DFT results

Calculations on orthorhombic CdTiAlGa (Pmmm, no. 47) (periodic 3/3 multilayer) with r2SCAN yield a mean interatomic distance between aluminum and its 12 nearest neighbouring atoms of 2.868 Å.